Task: estimate the PBE+D3 result for the (11-20) facet of InAl2N3 [P3m1, no. 156] (6.5-Å-thick slab).
Answer: calculated lowest direct bandgap 1.280 eV

Task: estimate the PET-OMat-S (machine-learned potential) result for a neutral Si vacancy (next to 4 Si) in GeSi3 [P2/m] (32-atom cell, Ge-rich).
Answer: ΔE_f 3.55 eV

Q: What does PBE give for rocksalt indium monoselenide [Fm-3m, no. 225]?
A: The cell parameter a is 5.920 Å.

Task: estimate the r2SCAN result for the (10-11) facet of lonsdaleite (carbon) (H-terminated 4.8 Å slab).
Answer: calculated lowest direct bandgap 3.524 eV
In experiments on bulk C (diamond, Fd-3m), the smallest direct gap is 7.35 eV.

Q: What does revPBE give for MoIr [R-3m, no. 166]?
A: The density of electronic states g(E) within roughly 0.2 eV on either side of the Fermi level is 0.795 states/eV per atom and the average Fermi velocity is 6.372 10⁵ m/s.

Q: What does PET-OMat-S (machine-learned potential) give for VPt3Se8 [P-3m1, no. 164] (remark: doubtful: it includes the strain energy of another functional's geometry)?
A: The E_f is -0.39 eV atom⁻¹.

Q: What does HSE06 give for Nb substituting for Zr in cubic CaZrO3 [Pm-3m] (12.5% Nb)?
A: The calculated largest energy gap near the Fermi level is 4.141 eV and the calculated energy of the lowest unoccupied state relative to the highest occupied state is 0.000 eV.

Q: What does PET-MAD-S 1.6 (machine-learned potential) give for Rb2LiAu3 [P-3m1, no. 164]?
A: The E_f is -0.33 eV atom⁻¹.

Task: estimate the LDA result for ZrS [P63/mmc] (remark: doubtful: it includes the strain energy of another functional's geometry).
Answer: E_f -1.90 eV atom⁻¹

Task: estimate the LDA result for the (11-20) facet of RhCo [P-6m2, no. 187] (8.0-Å-thick slab).
Answer: total magnetic moment per atom 1.23 μB per atom

Q: What does r2SCAN give for a 2D form of TaSnSe4 [P2/m, no. 10] (layer number N = 1) (remark: doubtful: it includes the strain energy of another functional's geometry)?
A: The E_f is -0.62 eV atom⁻¹.

Task: estimate the rigid-ion Morse (force field) result for akimotoite (magnesium metasilicate).
Answer: B_0 189 GPa
As measured, it has a bulk modulus of 210 GPa (akimotoite, isothermal, from P-V-T fit).

Q: What does PBEsol give for the (010) facet of HfSnO4 [P21/m, no. 11] (6.9-Å-thick slab)?
A: The mean nearest-neighbour distance is 1.988 Å, the height difference between the highest and lowest nuclei in the film is 6.011 Å and the min. internuclear distance is 1.940 Å.

Q: What does PBEsol give for the (110) facet of BeZnO2 [I-42d, no. 122] (4.5-Å-thick slab)?
A: The E_surf is 1.27 J/m^2.

Q: What does r2SCAN+rVV10 give for Pt2CoNiCu4Al8 [Fmm2, no. 42]?
A: The density of electronic states g(E) within roughly 0.4 eV on either side of the Fermi level is 0.287 states/eV per atom.

Q: What does PBE+D3(BJ) give for a sheet of WSSe [R3m] (3 layers)?
A: The mean nearest-neighbour distance is 2.453 Å, the out-of-plane distance between the outermost atoms is 15.66 Å and the average interlayer distance d is 6.200 Å.

Task: estimate the PET-OMat-S (machine-learned potential) result for PtRh2Co3 [P1, no. 1].
Answer: average volume per atom 13.0 Å³/atom

Task: estimate the PBE result for the (10-10) surface of delafossite LaCuO2 [R-3m] (6.7 Å film).
Answer: electron affinity χ 3.88 eV

Q: What does r2SCAN give for TiVGe2Si2 [C2, no. 5]?
A: The density of electronic states g(E) within roughly 0.2 eV on either side of the Fermi level is 0.336 states/eV per atom.

Task: estimate the PBEsol result for a neutral Mn-on-Ga antisite in MnGa4 [Im-3m] (30-atom cell).
Answer: mean outward relaxation of the nearest neighbours around the defect 0.059 Å and max. displacement of host atoms 0.180 Å

Q: What does PBEsol give for a film with its surfaces parallel to the (10-10) planes of tantalum nitride (TaN) (~8 Å thick)?
A: The work function is 4.00 eV.

Q: What does PBEsol give for alpha-tungsten(VI) oxide [P4/ncc, no. 130] (remark: doubtful: a reported test of magnetic order or of stability may not show what is said of it)?
A: The calculated largest energy gap near the Fermi level is 0.953 eV and the calculated energy of the lowest unoccupied state relative to the highest occupied state is 0.953 eV.
In the lab, WO3 (P21/c) shows a band gap of 2.6 eV (bulk).

Task: estimate the PBEsol result for a manganese substitutional on copper (MnCu) in CuAl [R-3m, no. 166] (1 in every 16 substituted).
Answer: cell parameter a 2.742 Å, c 12.25 Å, avg. dopant–NN distance (12 neighbors) 2.666 Å and volume change per atom -0.154 %

Task: estimate the PBE+D3(BJ) result for the (010) facet of GeSiO4 [Cmmm, no. 65] (6.1-Å-thick slab).
Answer: ionisation energy 7.94 eV